According to r2SCAN+rVV10, C2H7BF4N4O [P21/c] has a hole effective mass along the c axis of 9.7 m0 and a b-axis hole effective mass of 45 m0.
According to DFT (r2SCAN), orthorhombic B₄HoRe [Pbam] has a mean imaginary dielectric constant ε₂ due to interband transitions at wavelengths of 800 to 2500 nm of 20.
At the r2SCAN+rVV10 level, monoclinic Li₂Se₆UY₂ [C2/m] shows an electron effective mass along a direction 4° from [100] of 2.6 m0, a m_e*[010] of 4.4 m0 and an electron mass 4° off the ab-plane normal of 18 m0.
According to DFT (r2SCAN), tetragonal AlIr₂LaNb [I4̄m2] has a B_0 of 155 GPa.
According to GW (G₀W₀@HSE06), CuAuIn2Te4 [I-4] has a quasiparticle weight at the valence band maximum of 0.75 and a Z_CBM of 0.77.
According to DFT (r2SCAN), monoclinic Bi₂IrMgO₆ [P2₁/c] has an elastic tensor component C44 of 76.8 GPa, an elastic tensor component C55 of 65.3 GPa, an elastic tensor component C66 of 56.5 GPa, an elastic tensor component C15 of -1.6 GPa, an elastic tensor component C25 of -6.6 GPa and an elastic tensor component C35 of -3.2 GPa.
According to DFT (r2SCAN), tetragonal AsNb₅Si₂ [I4/mcm] has an enthalpy of formation of -0.71 eV per atom.
According to DFT (r2SCAN), monoclinic Ca₃Ge₄Rh₂ [C2/m] has an enthalpy of formation of -0.76 eV per atom.